InGaZnO4 (amorphous, low density, 5.53 g/cm³), Ga atom (bonded to 4 O; 3.88 Å from the defect) at an O vacancy holding two H (charge 0; as two H on metals; the missing O was bonded to 2 In and 2 Zn; nearest metals In at 2.0 Å, Zn at 2.2 Å, In at 2.3 Å, Zn at 2.5 Å and Zn at 3.5 Å) by DFT-r2SCAN (remark: such values missed their lab check; a learned potential made the glass; the sign means little, as η is near 1) → quadrupole interaction constant C_Q of the ⁷¹Ga nucleus -14.4 MHz, EFG asymmetry parameter η 0.91